Computed values

Task: estimate the HSEsol result for the (110) facet of tetragonal CaSiN2 in I-42d (3.7 Å thick layer).
Answer: ionisation energy 4.87 eV

Task: estimate the HISS result for a sheet of ZrSnS4 in P21/m (2 layers).
Answer: ionisation energy 7.64 eV